At the transition-state theory on HSE06-D3(BJ)//r2SCAN+rVV10 with a CCSD(T) cluster correction level, the etch step (*O)2SiF2 + HBr(g) → (*O)SiBrF2 + *OH (HBr breaking the Si-O back bond) on hydroxylated α-quartz SiO2(0001) (9.7 geminal silanols/nm²) (in-plane cell area of 1.44 nm²) (remark: r2SCAN+rVV10 missed its lab check on barriers) shows a log10 of the rate of crossing the barrier in s⁻¹ (from the gas at 1 Torr, per free site, 25 °C) of -24.9, a log10 of the rate of crossing the barrier in s⁻¹ (from the gas at 1 Torr, per free site, 250 °C) of -13.5, a log10 of the rate of crossing the barrier in s⁻¹ (from the gas at 1 Torr, per free site, 600 °C) of -7.4, a log10 of the rate constant of crossing the barrier in s⁻¹ (from the adsorbed state, 25 °C) of -22.7, a log10 of the rate constant of crossing the barrier in s⁻¹ (from the adsorbed state, 250 °C) of -8.0 and a log10 of the rate constant of crossing the barrier in s⁻¹ (from the adsorbed state, 600 °C) of -0.2.
According to transition-state theory on r2SCAN+rVV10, the reaction SiH2Cl2(g) → SiHCl2* + H* (dissociative adsorption) at the two atoms of one dimer (bare Si and bare Si) on otherwise Br-saturated Si(001)(2×1) (surface supercell of 2.36 nm²) (remark: this method missed its lab check on barriers) has a log10 of the rate of crossing the barrier in s⁻¹ (from the gas at 1 Torr, per free site, 400 °C) of 2.5, a log10 of the rate of crossing the barrier in s⁻¹ (from the gas at 1 Torr, per free site, 600 °C) of 2.2, a log10 of the rate of crossing the barrier in s⁻¹ (from the gas at 1 Torr, per free site, 800 °C) of 2.1, a log10 of the rate of crossing the barrier in s⁻¹ (from the gas at 1 Torr, per free site, 1000 °C) of 2.0, a log10 of the rate constant of crossing the barrier in s⁻¹ (from the adsorbed state, 400 °C) of 9.6 and a log10 of the rate constant of crossing the barrier in s⁻¹ (from the adsorbed state, 600 °C) of 10.2.